First-principles data

cubic Y2O3 (Ia-3), N on O's site, net spin 2 μB at charge +3 and 1 μB at charge +2; HISS (remark: it has rearranged away from the named sites; one charge is never the lowest (negative U); the host also self-traps holes; such values missed their lab check); vertical PL energy, valence band hole captured by the defect at q = +2: 0.23 eV; Franck-Condon photoionization energy for hole release from charge +3: 3.11 eV
pristine m-ZrO2(-111), ordered monolayer of the phosphonic acid C12H11O3P (R-PO(OH)2 → RPO3H* + H*, R = biphenyl-4-yl, H* on a surface anion); optB88-vdW on rev-vdW-DF2 geometries (remark: this kind of calculation missed its lab check; at one density or more, a proton has passed between the heads, so the equation gives their average form; at one density or more, protons moved, so the layer isn't quite the equation's product); coverage Γ with the lowest energy per adsorbed molecule (2.25 or 4.51): 2.25 molecules/nm²
single Si adatom on 1L h-BN; transition-state theory on HSE06//r2SCAN+rVV10 with r2SCAN+rVV10's prefactor (remark: the same calculation in r2SCAN+rVV10 missed its lab check on barriers); rate constant k_hop(25 °C) per path, easiest direction: 2.1e+06 s⁻¹; rate constant k_hop(100 °C) per path, easiest direction: 4.8e+07 s⁻¹; rate constant k_hop(250 °C) per path, easiest direction: 1.7e+09 s⁻¹; rate constant k_hop(400 °C) per path, easiest direction: 1.3e+10 s⁻¹
amorphous In-Ga-Zn oxide (In:Ga:Zn = 5:1:6), In atom (bonded to 6 O at 2.11 to 2.36 Å), defect-free, quenched sample 7; HSE06 on r2SCAN geometries (remark: such values missed their lab check, which had only other elements; a learned potential made the glass; the sign means little, as η is near 1); ¹¹⁵In nuclear quadrupole coupling constant (C_Q): 180 MHz
amorphous In-Ga-O with In:Ga = 1:2, Ga atom (bonded to 4 O; 3.76 Å from the defect) at interstitial H (charge -1; as H on metal; nearest metals Ga at 1.7 Å, In at 2.1 Å, Ga at 2.5 Å, Ga at 3.1 Å and Ga at 3.4 Å); DFT-r2SCAN (remark: such values missed their lab check; a learned potential made the glass; usually not the lowest form at this charge; the sign means little, as η is near 1); ⁷¹Ga quadrupole coupling constant (C_Q): 12.0 MHz; asymmetry ηQ of the quadrupole coupling tensor: 0.93
β-Ga2O3 (C2/m), Fe on Ga's site next to interstitial H, on the Ga site with 6 O neighbours at a mean 2.00 Å, net spin 5 μB at charge +1 and 4 μB at charge 0, in a metastable form at charge +1; DFT-HSE06 (remark: the host also self-traps holes; such barriers missed their lab check, and real ones can be far lower); classical hole capture barrier at charge 0 from the configuration coordinate diagram: 1.24 eV; Marcus activation energy for hole capture by the defect in charge state 0: 1.07 eV
O vacancy defect near the interface of an amorphous SiO2 film with a β-Ga2O3(-201) substrate, 5.1 Å into the amorphous SiO2 from interface 1, total charge 0, reaction: Si-Si + H2O → Si-OH + H-Si; RPBE (remark: one path at one site in one model; an end point may not be fully relaxed; the path dips below its end; not checked against measurements); relative energy of the final state (zero: separated neutral site and H2O gas molecule): -0.24 eV
α-cristobalite SiO2(101) with 4.9 single silanols per nm², reaction O-Sn(NMe2)3* + N2H4 → O-Sn(NMe2)2(NHNH2)* + HNMe2 (co-reactant's ligand exchange; following O-H* + Sn(NMe2)4 → O-Sn(NMe2)3* + HNMe2; the grafted Sn is bonded to one O of the surface), 1.63 nm² cell; r2SCAN+rVV10 (remark: this method missed its lab check on barriers; a barrierless path may exist); energy barrier relative to the adsorbed reactants: 0.07 eV; TS energy relative to isolated reactants: -0.89 eV; ΔE‡_rev (adsorbed products → TS): 0.01 eV; effective barrier with desorption included (largest climb from any state to a later one along the reaction path): 0.88 eV
gaseous Sc(OH)(OEt)2, name: diethoxo(hydroxo)scandium; G0W0@ωB97X-D3(BJ)//ωB97X-D3(BJ) (remark: not checked against measurements); EB of occupied level 13 (numbered from the HOMO, degenerate levels grouped): 29.5 eV; EB of occupied level 14 (numbered from the HOMO, degenerate levels grouped): 38.7 eV
NbSi2 (P6222), Pd migration by the vacancy mechanism, on Si's site, paired with a vacancy of Si; PBEsol on r2SCAN geometries (remark: not checked against measurements); Eb(solute–vacancy), with Eb > 0 for attraction: 0.26 eV
pristine (111) facet of Ni, ordered monolayer of the alkyne C10H18 (R-C≡CH → RCC* + ½ H2, R = octyl), areal density 5.5 nm⁻², 2-molecule supercell; BEEF-vdW on rev-vdW-DF2 geometries (remark: not checked against measurements; uncertain by about 0.2 μB); change in slab spin moment due to the molecular overlayer (ferromagnetic state): -1.0 μB per molecule
dissociation of adsorbed HCOOH into adsorbed CHOH and O on the Rh(211) surface precovered with 1.7 MeCp ligands per nm², slab area 1.78 × 10⁻¹⁴ cm² per cell; optB88-vdW//rev-vdW-DF2 (remark: the same calculation in rev-vdW-DF2 missed its lab check on clean surfaces' barriers; the layer has a lower arrangement that the search missed; the clean surface's cell may differ in width); difference in gas-referenced transition-state energy between the covered and clean surfaces (covered − clean): -0.11 eV
bare (001) surface of monoclinic HfO2, C atom (in C5HF6O2; bonded to H and 2 C) of reacted hexafluoroacetylacetone (enol) (split into C5HF6O2 (on Hf and O) and H (on O)), coverage 0.95 × 10¹⁴ cm⁻²; r2SCAN ΔSCF on r2SCAN+rVV10 geometries (remark: its lab check passed, but had no case like this; the surface is metastable, as it has a lower form; other products may be lower); C 1s binding energy (referenced to the vacuum level of the adsorbate-free surface, calibrated to one measured line): 289.50 eV
diniobium nitride (No. 162), carbon interstitial defect, another low-lying site, C displaces N and occupies its site, adjacent to 6 Nb (host N off the lattice sites), 0.03 Å from the nearest ideal N site; DFT-r2SCAN; net Bader charge of carbon: -1.92 e; Bader atomic volume of carbon: 10.9 Å^3
the gas-phase protolysis Al(C2H5)(CH3O)2 + CH3OH → Al(CH3O)3 + C2H6; ωB97X-D3(BJ); length of the first reactant's aluminum–carbon bond undergoing reaction: 1.94 Å; Mayer bond index for the Al-C bond that reacts in the first reactant: 1.07; atomic charge of Al in the first reactant from Hirshfeld population analysis: 0.65 e; H–O bond length (reacting bond, second reactant): 0.96 Å; Mayer bond order (MBO) of the reactive H–O bond in the second reactant: 0.98
NH2/NH-terminated β-Si3N4(0001) (6.0 and 6.0 nm⁻², respectively), reaction NH2* + aniline → NHPh* + NH3 (surface group's replacement), simulation box cross-sectional area: 1.50 nm2; rev-vdW-DF2//r2SCAN+rVV10 (remark: not checked against measurements); E_ads before reaction (negative = bound): -0.52 eV; overall reaction energy ΔE (isolated reactants → isolated products): 0.21 eV; reaction energy ΔE at the best site sampled, with reactants and products at infinite separation: -0.25 eV; ΔE_rxn from separated reactants to products still adsorbed on the surface: 0.00 eV; desorption energy of the gaseous byproduct: 0.21 eV
hafnium silicate (No. 141), titanium incorporated on the hafnium sublattice next to a hydrogen interstitial defect, charge 0, C1 symmetry, local vibrational mode: the highest of 3, mainly a stretch of O-H; PBEsol at r2SCAN's lattice; harmonic vibrational frequency: 3155 cm-1
β-ZrF4(100) carrying one extra ZrF4 formula unit, reaction Zr* + 4 F* + 3 iPrOH(g) → ZrF(OiPr)3(g) + 3 HF(g) at the added Zr atom (originally bonded to 6 F), periodic surface cell, 1.54 nm² in area; ωB97M-V//r2SCAN+rVV10 (remark: r2SCAN+rVV10 missed its lab check on which materials etch); energy change of the overall reaction per etched atom: 3.21 eV
a Si dangling bond (backed by two O and one Si) near the interface of SiO2 on Si(111), 1.4 Å into the amorphous SiO2 from interface 1, total charge 0, reaction: Si• + HCl → Si-Cl + H; RPBE + transition-state theory with a kT/h prefactor (remark: one path at one site in one model; the released atom ends up bonded, not free; more than one step, with one saddle converged; not checked against measurements); log10 of the backward rate constant in s⁻¹, including ZPE correction, at 125 °C: -2.0; log10 of the backward rate constant in s⁻¹, including ZPE correction, at 400 °C: 4.3
tetragonal (P42/nmc) HfO2 with Tm on 12.5% of the cation sites and compensating vacancies on 3.12% of the O sites, stress-free, one quasi-random Hf28Tm4O62 cell; r2SCAN+rVV10 (remark: the tetragonal cell is distorted, and is tetragonal only on average); d_mean(Tm), bond length: 2.301 Å; d_mean(Hf), bond length: 2.137 Å; d_mean(O), bond length: 2.154 Å
MoO2Cl2 adsorbate on a clean GaP(110) substrate, molecularly adsorbed at 0.80 per nm²; RPBE-D3//r2SCAN+rVV10 (remark: the same calculation in r2SCAN+rVV10 missed its lab check); Ead (negative values indicate attraction to the surface): -1.40 eV
aluminum nitride, magnesium incorporated on the aluminum sublattice next to magnesium incorporated on the aluminum sublattice, charge +1, spin 3/2, about C1 symmetry, nucleus: Al with 4 N at 1.87 to 1.90 Å, 3.75 Å from the atom with the most spin; DD-PBE0 on HSE06 geometries (remark: the isotropic part lacks core polarization); ²⁷Al isotropic hyperfine coupling constant: -9.69 MHz; ²⁷Al anisotropic hyperfine constant b (A∥ = a + 2b): 0.42 MHz
diamond(100)-(2×1), with one H on each dimer atom, after replacing 15.8 H per nm² by F, removal of one surface atom as CF(g), 1.01 nm² cell; RPBE//r2SCAN+rVV10 (remark: not checked against measurements; an upper bound); minimum removal energy over the sites sampled, any ligands coming from the surface: 7.42 eV
gaseous Ru(PF3)5, name: pentakis(trifluorophosphine)ruthenium; ωB97M-V//ωB97X-D3(BJ); energy of the optimised cation relative to the vertically ionised molecule: -1.38 eV
amorphous In-Zn-O with In:Zn = 2:1, O atom (of a hydroxyl; neighbours In at 2.19 Å (which has 6 O), In at 2.22 Å (6 O), In at 2.25 Å (6 O); H at 1.012 Å; 1.01 Å from the defect) at interstitial H (charge +1; as a hydroxyl; nearest metals In at 2.6 Å, In at 2.7 Å, In at 2.8 Å, In at 2.9 Å and In at 3.0 Å), 1 eV broadening, energies calibrated against the measured ZnO peak; r2SCAN with a full core hole (remark: not checked against measurements; a learned potential made the glass); O K-edge σ_abs at peak 1 of 2: 0.73 Mb; σ_abs at O K-edge peak 2 of 2: 1.26 Mb
a Ga dangling bond (backed by three N) near the interface of Si3N4 on the polar faces of GaN, 0.6 Å into the GaN from interface 1, the Ga face, (0001), of GaN against Si3N4, total charge 0, reaction: Ga• + H2 → Ga-H + H; DFT-r2SCAN (remark: one path at one site in one model; not checked against measurements); ΔE(∞), reactants and products each at infinite separation: 1.31 eV
adsorbate-free Ge(100) reconstructed p(2×2) with buckled dimers, reaction MgCp2 → Mg(C5H5)* + C5H5* (dissociative adsorption), slab model with a 1.28 nm² lateral cell; r2SCAN+rVV10; product-state bond length of the newly formed Mg–Ge bond: 2.81 Å; product-state bond length of the newly formed C–Ge bond: 2.05 Å
surface reaction MoO2I2_ads → MoOI2_ads + O_ads on Mo(110) with 10.7 × 10¹⁴ cm⁻² of preadsorbed H, slab area 1.12 × 10⁻¹⁴ cm² per cell; harmonic transition-state theory on RPBE//rev-vdW-DF2 (remark: may be too fast, as any rise to the separated fragments isn't counted); log₁₀ of the reaction probability per gas-surface collision at 300 °C, without blocking by the layer: 0.0
a-InGaZnO4 surface at a coverage of 6.9 OH/nm², band of the O-H stretch of weakly hydrogen-bonded OH bonded to Ga (one mode per cell) at the reacting site before the step O-SiH2(NHtBu)* + H2O → O-SiH2(OH)* + tBuNH2 (earlier: SiH2(NHtBu)2 binds at O-H and loses NHtBu as tBuNH2), computational cell 1.2 nm² in area; r2SCAN+rVV10 (remark: one small patch, and a learned potential made the glass); average length of the bonds undergoing the stretching vibration: 0.961 Å; Cartesian force constant of the bonded pair projected onto the bond axis: 50.0 eV/Å²; HB length (H...C): 2.43 Å
reaction ScCp2Cl* → ScCpCl* + (Cp)* on Al/Sc-terminated Al3Sc(111) precovered with 10.3 Sc per nm², slab area 2.03 × 10⁻¹⁴ cm² per cell; harmonic transition-state theory on RPBE//rev-vdW-DF2 (remark: the program warned about an electronic state; DFT didn't follow the whole path; may be too fast, as any rise to the separated fragments isn't counted); log10 of the reaction probability per incident gas molecule at 300 °C: 0.0
zinc blende GaN with Be on 25% of the cation sites and Hf on 25% of the cation sites, stress-free, one quasi-random Ga24Be12Hf12N48 cell; HSE06 on r2SCAN+rVV10 geometries (remark: this method missed its lab check); calculated band gap Eg (counting any defect levels): 3.11 eV
alpha-iron, substitutional tantalum; DFT-PBEsol (remark: the same calculation in RPBE missed its lab check); principal value of the isotropic elastic dipole tensor, P (positive = expansive): 10.4 eV